Simulation summary

Lu2Hf4C3N3 [P2/m] by PBEsol -> mean atomic volume 12.3 A^3/atom
Hf12TeS3 [P1] by optPBE-vdW -> mean atomic volume 20.1 A^3/atom